Computed values

## Ca4MgGa3 in P4/mmm, neutral Ga vacancy (site 2 of 3), 32-atom cell, from the pure elements
PET-OMAD-S (machine-learned potential) results
energy of formation: 1.3 eV

## RhHf2 in Fd-3m, cubic, neutral Rh vacancy (VRh), 24-atom cell, Rh-rich
DFT-PBEsol results
energy of formation: 2.9 eV